We ran rev-vdW-DF2 on MoN$_{4}$NbTi$_{2}$ [P2/m] (at the lattice parameters of ZrTi$_{2}$NbN$_{4}$) and found that its N(E) within ~0.2 eV of E$_{F}$ is 0.513 states/eV per atom.
When an atomically thin sheet of GeSc$_{2}$Te$_{4}$ is calculated with PBEsol, the theoretical VBM–CBM gap is 0.73 eV.
We ran MACE-MPA-0 (machine-learned potential) on C$_{2}$Ni$_{6}$ScTe$_{2}$ [Pm] (biaxially strained by -1.2% in the (100) plane) and found that its strain energy per atom is 0.907 meV atom⁻¹ and its avg. in-plane stress (+ = tension) is -0.691 GPa.
When CHfN$_{2}$Ti$_{2}$ [I4/mmm] (-3% [001] uniaxial strain) is calculated with r²SCAN, the average strain perpendicular to the loading direction is 0.596 %.
When BaO$_{6}$PbRuZr [P4mm] is calculated with PBE, the total magnetic moment per atom is 0.22 Bohr magnetons per atom.
When a sheet of Al4TeSSe2 is calculated with PBE+D4 (remark: doubtful), the CBM depth below vacuum is 3.92 eV.
We ran SevenNet-0 (machine-learned potential) on LaO$_{6}$Pb$_{2}$Ta [P4/mmm] and found that its lowest ω$_{opt}$(Γ) (< 0 if imaginary) is -316.5 cm^-1.
We ran LDA on Al$_{5}$In$_{2}$ [C2/m] and found that its a-axis lattice constant is 8.943 angstrom, its b is 2.964 angstrom, its cell length c is 9.968 angstrom, its theoretical density is 4.600 g/cm3, its mean NN distance is 2.778 angstrom and its lattice angle β of the conventional cell is 95.14 degrees.
When C$_{7}$PbSi$_{6}$ [R3m] is calculated with PBE, the N(E) within ~0.4 eV of E$_{F}$ is 0.035 states/eV per atom.
We ran HSE06 on Al$_{2}$NP [P$\bar{6}$m2] and found that its theoretical VBM–CBM gap is 1.28 eV.
We ran LDA on an atomically thin sheet of NbPdSe$_{6}$Ta and found that its a-axis lattice constant is 3.308 angstrom, its b is 18.53 angstrom, its mean NN distance is 2.502 angstrom, its thickness d from the bottommost to the topmost atom is 3.912 angstrom, its minimum distance from Pd to its nearest neighbors is 2.428 angstrom and its longest Pd bond length in the first coordination shell is 2.436 angstrom.
When pyrochlore Mn$_{2}$O$_{7}$Y$_{2}$ is calculated with r²SCAN, the harmonic average of the effective mass of holes over crystal directions is 1.708 mₑ and the maximum site-projected spin moment is 2.697 μB.